Calculated properties

Q: What does ωB97X-D3(BJ) give for the ScCl2I···HI precursor complex on the gas-phase protolysis pathway to ScClI2 + HCl (singlet)?
A: The Sc-Cl distance (bond that the reaction breaks) is 2.27 Å, the Sc-Cl Mayer bond order (bond that the reaction breaks) is 1.09, the H-I distance (bond that the reaction breaks) is 1.62 Å, the H-I Mayer bond order (bond that the reaction breaks) is 0.96, the Sc-I distance (bond that the reaction forms) is 2.88 Å and the Sc-I Mayer bond order (bond that the reaction forms) is 0.46.